Simulation summary

Calculations on BiMn2O5 (Pbam) with r2SCAN+U yield a number of 6s electrons per bismuth atom in filled states of 1.8, a centroid of the occupied Bi 6s PDOS (E<sub>VBM</sub> = 0) of -8.25 eV, a number of 6p electrons per bismuth atom in filled states of 1.2, a centroid of the occupied Bi 6p PDOS (E<sub>VBM</sub> = 0) of -4.30 eV, a number of 3d electrons per manganese atom in filled states of 4.8 and a centroid of the occupied Mn 3d PDOS (E<sub>VBM</sub> = 0) of -3.95 eV.

With DFT-r2SCAN, we obtain for Y12Ru6Bi (Im-3) a number of 6p electrons per bismuth atom in filled states of 3.9 and an occupied Bi 6p band centre relative to E<sub>F</sub> of -2.88 eV.

Calculations on RbCrPuO<sub>6</sub> (No. 4) with r2SCAN+U yield a number of 4p electrons per rubidium atom in filled states of 6.0, a centroid of the occupied Rb 4p PDOS (E<sub>VBM</sub> = 0) of -9.39 eV, a number of 3d electrons per chromium atom in filled states of 3.9, a centroid of the occupied Cr 3d PDOS (E<sub>VBM</sub> = 0) of -4.78 eV, a number of 6d electrons per plutonium atom in filled states of 1.4 and a centroid of the occupied Pu 6d PDOS (E<sub>VBM</sub> = 0) of -3.76 eV.

Calculations on PbFe<sub>3</sub>O(PO<sub>4</sub>)<sub>3</sub> (No. 11) with r2SCAN+U yield a number of 3p electrons per phosphorus atom in filled states of 1.0, a centroid of the occupied P 3p PDOS (E<sub>VBM</sub> = 0) of -5.35 eV, a number of 2p electrons per oxygen atom in filled states of 5.1 and a centroid of the occupied O 2p PDOS (E<sub>VBM</sub> = 0) of -3.09 eV.